## tetragonal Pt-Sn compound PtSn₂ (No. 140)
DFT-r2SCAN results
density of states within about 0.2 eV of the Fermi level: 0.465 states/eV per atom
Drude plasma energy (mean over directions): 5.020 eV
Drude plasma energy (in the basal plane): 5.233 eV
Drude plasma energy (along c): 4.565 eV
resistivity times mean free path, ρλ (mean over directions): 13.29 10⁻¹⁶ Ω m²
resistivity times mean free path, ρλ (in the basal plane): 12.18 10⁻¹⁶ Ω m²

## orthorhombic calcium zinc oxide (Ca₃ZnO₄) (No. 65), -2.4% uniaxial strain along [001]
optB88-vdW results
volume: 12.8 Å³ per atom

## cubic palladium silicide (Pd₃Si) (No. 221), on the lattice of Ni3Si
DFT-HSE06 results
remark: without LO-TO splitting
top optical phonon: 446 cm⁻¹

## Cd2Au3Si (R-3m), on the lattice of Cd2Ni3Si
DFT-HSE06 results
remark: without LO-TO splitting
top optical phonon: 595 cm⁻¹

## hexagonal V₄SnB₂Se (No. 187)
DFT-PBEsol results
lowest optical phonon at the zone centre (negative if imaginary): 92.82 cm⁻¹
resistivity from phonons at 300 K (in the basal plane): 23.57 μΩ cm
resistivity from phonons at 300 K (along c): 49.55 μΩ cm
electron-phonon coupling constant λ: 0.282
electrons' mean free path at 300 K: 5.744 nm

## La4PAsSb2 (P2/m), +0.5% uniaxial strain along [001]
DFT-PBEsol results
remark: without LO-TO splitting
top optical phonon: 207 cm⁻¹

## orthorhombic Nb-W-Mo compound NbW₂Mo₉ (No. 71), -1.5% biaxial strain in the (010) plane
PET-OMat-S (machine-learned potential) results
volume: 15.8 Å³ per atom

## cubic magnesium lanthanum nitride (MgLa₃N) (No. 221), on the lattice of MgY3N
DFT-PBEsol results
density of states within about 0.2 eV of the Fermi level: 0.756 states/eV per atom

## tetragonal ordered CuIn₀.₅Al₀.₅S₂ (No. 121)
r2SCAN+rVV10 results
energy of formation: -0.86 eV per atom

## orthorhombic Ta₃CN₂ (No. 38)
PET-OMat-S (machine-learned potential) results
energy of formation: -0.91 eV per atom

## tetragonal Mg-Ti-Ga compound MgTiGa₂ (No. 123), +1.6% uniaxial strain along [001], other dimensions held
mTASK results
calculated band gap: 0.00 eV

## orthorhombic ordered Ta₂.₅Nb₁.₅Pt (No. 38)
WC results
calculated band gap: 0.00 eV

## tetragonal silver actinium lead selenide (AgAcPb₂Se₄) (No. 139)
SevenNet-l3i5 (machine-learned potential) results
bulk modulus: 42 GPa

## orthorhombic SiSSe (No. 46), +2% biaxial strain in the (010) plane, other dimensions held
SCAN+rVV10 results
remark: doubtful: it relaxed to a cell whose proportions differ from the given one's by over 8%
calculated band gap: 2.65 eV

## orthorhombic Pb₃MgSeTe₃ (No. 38)
DFT-r2SCAN results
volume: 32.4 Å³ per atom

## CuBS2 (I-42d), +1.5% biaxial strain in the (100) plane
DFT-r2SCAN results
energy relative to the unstrained cell: 3.662 meV/atom
mean in-plane stress, positive in tension: 2.750 GPa